DFT results

r2SCAN+rVV10 predicts that Pd<sub>5</sub>In (P-62m) has a density of electronic states g(E) within roughly 0.2 eV on either side of the Fermi level of 0.686 states/eV per atom.
hybrid DFT (HSE06) gives ordered ZnS<sub>0.75</sub>Te<sub>0.25</sub> (P3m1) a theoretical lowest direct bandgap of 1.243 eV.
hybrid DFT (HSE06) gives HfZrN2 (Pmma) a density of electronic states g(E) within roughly 0.2 eV on either side of the Fermi level of 0.189 states/eV per atom.
DFT (r2SCAN) predicts that AgAlSeS (I2<sub>1</sub>2<sub>1</sub>2<sub>1</sub>) has a hole eff. mass (directional harmonic avg.) of 1.043 mₑ and a ΔE<sub>mix</sub> vs. I-42d AgAlSe<sub>2</sub> and I-42d AgAlS<sub>2</sub> of 4.661 meV atom⁻¹.
DFT-PBEsol gives Hf<sub>4</sub>AlC<sub>2</sub>As (P-6m2) an elastic constant C<sub>33</sub> of 272.4 GPa, an elastic constant C<sub>44</sub> of 122.6 GPa, a Hill-averaged Poisson ratio of 0.235, a longitudinal sound velocity v<sub>l</sub> (polycrystalline) of 5.131 km s⁻¹, a polycrystalline transverse sound velocity of 3.021 km s⁻¹ and a Debye temperature from elastic wave velocities of 396.6 K.
DFT (r2SCAN) predicts that Y<sub>2</sub>PdNiAl<sub>4</sub> (Amm2) (at the lattice parameters of Y<sub>2</sub>PdAuAl<sub>4</sub>) has a ρ(300 K) of 35.8 uOhm cm.
N12 predicts that RbAu<sub>3</sub>Si (R3m) (+1.5% (11-20) biaxial strain) has an atomic volume of 23.4 Å^3/atom.
HISS predicts that InPS3Se (P1) has a theoretical energy band gap of 3.60 eV.
r2SCAN+SOC gives HgSnSe (Cmme) an atomic volume of 27.2 Å^3/atom.
DFT-PBEsol gives ScGa4AlAs6 (P3m1) a lowest q = 0 optical phonon frequency ν<sub>opt</sub> (minus sign if imaginary) of 16.41 cm^-1.
DFT-PBEsol gives Pd<sub>2</sub>AuInSn (P3m1) a ρ(300 K) of 16.7 uOhm cm.
DFT-PBEsol gives Co<sub>4</sub>Ti<sub>3</sub>Fe (Im-3m) a density of electronic states g(E) within roughly 0.2 eV on either side of the Fermi level of 1.516 states/eV per atom, a spin polarisation near the Fermi level of -40.85 %, a G<sub>H</sub> of 20.33 GPa, a Young's modulus (Voigt–Reuss–Hill average) of 58.82 GPa, an elastic constant C<sub>11</sub> of 188.0 GPa and an elastic constant C<sub>12</sub> of 182.1 GPa.
rigid-ion Morse (force field) predicts that ordered Mg<sub>0.75</sub>Zn<sub>0.25</sub>O (C2/m) (+0.8% (010) biaxial strain) has an energy relative to the unstrained structure of 1.277 meV atom⁻¹ and an avg. in-plane stress (+ = tension) of 2.705 GPa.
r2SCAN+D3(BJ) gives ordered AuGaSe<sub>0.5</sub>S<sub>1.5</sub> (Cm) an atomic volume of 23.8 Å^3/atom.
PBEsol+SOC gives MgSc2Co2 (Immm) (at 1.5 GPa) a density of electronic states g(E) within roughly 0.2 eV on either side of the Fermi level of 0.689 states/eV per atom.
HISS predicts that NaInSnF<sub>6</sub> (P312) has a theoretical energy band gap of 4.95 eV.